Computed values

ordered As2S1.5Te1.5 (Cm), 2D sheet, number of layers: 2
functional: LDA
remark: doubtful
electron affinity: 5.86 eV

Fe3Co5 (I4/mmm)
functional: MEAM (force field)
remark: doubtful: it relaxed to a cell whose proportions differ from the given one's by over 8%
isotropic shear modulus μ (Hill approximation): 81.87 GPa
Hill-averaged Young's modulus: 217.7 GPa
maximum zone-centre phonon frequency ω_max of the modelled cell: 332.4 cm^-1
mixing energy relative to Fe and Co in the Fm-3m structure: -67.52 meV per atom
Voigt-Reuss-Hill Poisson ratio ν_VRH: 0.330
speed of sound (longitudinal, polycrystalline): 6.203 km/s

(110) MgYPdAu surface (F-43m), 7.2 Å slab
functional: r2SCAN+SOC
remark: doubtful: it includes the strain energy of another functional's geometry
surface energy σ: 1.06 J m-2

RbK2H2F (I4/mmm), (110) surface, 8.4 Å film
functional: GGA-PBEsol
ionization potential (IP): 3.60 eV

W4C3Si (P63/mmc)
functional: HSE
ΔE_f: 0.24 eV atom⁻¹

Ti7Nb3 (C2/m)
functional: HSEsol
calculated E_g: 0.00 eV
experiment: Ti7Nb3 (phase not stated): band gap = 0 eV (a metal, no gap)

RbO2F2 (C2/m), (100) surface, 10.0 Å film
functional: r²SCAN
WF: 6.22 eV

Cs4TlBi3 (Pmm2), neutral V_Bi (site 2 of 3), 32 atoms/cell
functional: r2SCAN+rVV10
D(E) averaged from about 0.4 eV below to about 0.4 eV above E_F: 0.448 states/eV per atom

ordered Cs0.25K0.25Rb0.5CaAs (I4mm)
functional: r²SCAN
remark: doubtful
hole effective mass (harmonic mean over directions): 1.435 m₀

Zr3Ge3N8 (Imm2), neutral V_Ge (5-fold site), 28 atoms/cell
functional: r²SCAN
calculated largest energy gap near the Fermi level: 1.447 eV
calculated highest occupied to lowest unoccupied eigenvalue gap: 1.447 eV

(11-20) ScInAl surface (P-6m2), 7.0 Å slab
functional: HSE
calculated E_g: 0.00 eV

La2FeSnO6 (R-3)
functional: PET-OMat-S (machine-learned potential)
remark: not the ground state
average volume per atom: 13.6 Å³/atom